## intermetallic Y<sub>2</sub>ZrIr<sub>3</sub> (space group P4/mmm), +2% biaxial strain in (001), no Poisson relaxation
LAK results
calculated electronic band gap: 0.00 eV